Within mBJ, RaAgSF [P4/nmm] (+1.5% uniaxial strain along [001]) is found to have a calculated E_gap of 2.46 eV.
Within DFT-HSE06, MgPtNiIn [F-43m] (at 4 GPa) is found to have a calculated E_gap of 0.00 eV.
Within DFT-PBEsol, TaNb2C [Cmmm] is found to have a calculated E_gap of 0.00 eV.
Within HSE06+D3, CTe2 [P42/mnm] (at 0.5 GPa) is found to have a calculated E_gap of 1.25 eV.